1. monoclinic Sr5Ge2N6 [C2/c], temperature: 300: Boltzmann equation in PET-MAD, on a structure that the potential relaxed and DFT didn't mean lattice thermal conductivity κL at room temperature (BTE, machine learning potential) 1.37 W/mK, largest principal value of the lattice thermal conductivity tensor at room temperature (machine learning interatomic potential, phonon BTE) 1.45 W/mK, Boltzmann-transport lattice thermal conductivity κl along the poorest-conducting direction at room temperature from a machine-learned force field 1.32 W/mK, max-to-min anisotropy ratio of the phonon thermal conductivity at room temperature from BTE calculations with a machine-learned force field 1.09, κL,avg (300 K, isotopically pure, BTE, MLIP) 1.37 W/mK, MLIP-predicted mean relative line width of the phonon modes at room temperature from the Peierls-Boltzmann equation 2.90 %
2. cubic GeSi7 [P-43m]: DFT-HSE06 calculated Eg 1.0 eV
3. orthorhombic Ra2PrInSe5 [Cmc2_1]: DFT-HSE06 HSE06 mean effective mass m* of the heavier charge carrier 0.84 m_e
4. monoclinic Rh7Pt2 [C2/m]: r2SCAN, for the best-conducting or the mean polarisation first plasmon energy Ep (best-conducting or mean polarisation) 8.57 eV
5. trigonal Sc3Ru2Au [P-3m1]: DFT-r2SCAN V/N 17 Å³ per atom
6. trigonal Ca4V2O9 [P-3c1]: DFT-r2SCAN ΔHf -3.0 eV per atom
7. pilsenite (Bi4Te3) [R-3m]: Meep, on r2SCAN+rVV10 ER of the wire-grid polarizer (WGP) at 248 nm 10.2 dB, optical transmission through the wire-grid polarizer (WGP) at 248 nm 37 %
8. cubic Ni3Sn7 [Im-3m]: DFT-r2SCAN phonon-limited resistivity at room temperature along the most conductive direction (r2SCAN) 63.38 μΩ-cm, ρ_max/ρ_min over crystal directions in r2SCAN 1.00, r2SCAN electron-phonon resistivity at 77 K in the Ziman approximation 13.72 μΩ-cm, r2SCAN relative temperature coefficient of the electron-phonon resistivity, d(ln ρ)/dT, at room temperature 0.342 % per K, electron transport lifetime τtr at room temperature (Drude model, r2SCAN) 4.7 fs, unscreened plasma frequency ωp from the r²SCAN functional 4.07 eV
9. BaYCuSe3 [Cmcm]: DFT-r2SCAN ΔHf -1.8 eV per atom
10. RbAgO [I4/mmm]: DFT-r2SCAN ρ 4.75 g cm⁻³, E_hull (compound itself excluded from the hull) -72 meV per atom, cohesive energy of the solid 3.00 eV per atom
11. monoclinic Sr2CoSbO6 [C2/m]: r2SCAN+U+rVV10 largest local moment 2.99 μ_B, μ0M 0.00 T, min(E_non-FM) − EFM -57 meV per magnetic atom
12. hexagonal SrBi2O(BO3)2 [P6_3/m]: r2SCAN+rVV10 total magnetic moment per atom 0.0 Bohr magnetons per atom
13. orthorhombic Sc2Pt4GaGe [Amm2]: DFT-r2SCAN V/N 17 Å³ per atom
14. rhombohedral InSbTe2 [R3m]: Boltzmann equation in the hybrid HSE06+D3 (remark: without scattering by electrons) κL,max/κL,min at room temperature (HSE06, BTE) 1.04, lowest principal lattice thermal conductivity (LTC) at room temperature from an HSE06 phonon BTE calculation 0.94 W/mK, HSE06 lattice thermal conductivity κ_lat at room temperature, averaged over x, y and z 0.955 W/mK
15. tetragonal Ga2GeSe [I-42d]: r2SCAN+rVV10 lattice thermal conductivity along the a axis at room temperature from the Boltzmann transport equation with r2SCAN 10.82 W/mK, phonon thermal conductivity along b at room temperature from r²SCAN Boltzmann transport calculations 10.82 W/mK, c-axis lattice thermal conductivity at room temperature from the Boltzmann transport equation with r2SCAN 10.25 W/mK, phonon mean free path at which the normalized cumulative κL reaches 0.5 (BTE with r2SCAN, T = 300 K) 92.8 nm, mean κ_lat at room temperature with no phonon–isotope scattering (r2SCAN phonon BTE) 10.91 W/mK, 4ph scattering rate Γ_4ph normalised by the total rate for heat-carrying modes at room temperature (BTE with r2SCAN force constants) 10.2 %
16. (10-1) monoclinic In2TeSe4 surface [C2/m]: r2SCAN+rVV10 specific surface energy 0.2 J/m²